Simulation summary

Crystal; System; Functional; Remark; Change from the bulk in the spacing between cation layers 1 and 2 (counted from the face with the higher vacuum level) [%]; Change from the bulk in the spacing between cation layers 2 and 3 (counted from the face with the higher vacuum level) [%]; Change from the bulk in the spacing between cation layers 3 and 4 (counted from the face with the higher vacuum level) [%]; Change from the bulk in the spacing between cation layers 4 and 5 (counted from the face with the higher vacuum level) [%]; Change from the bulk in the spacing between cation layers 5 and 6 (counted from the face with the higher vacuum level) [%]; Change from the bulk in the spacing between cation layers 6 and 7 (counted from the face with the higher vacuum level) [%]
free-standing Hf0.5Zr0.5O2 slab (parent phase: monoclinic P21/c, orientation: (011), cation layers: 8); ordering: alternating Hf/Zr planes, biaxial strain: -3%, adsorbates: none; r2SCAN+rVV10; this method missed its lab check; -7.2; 0.2; 1.3; -0.1; 1.1; -0.1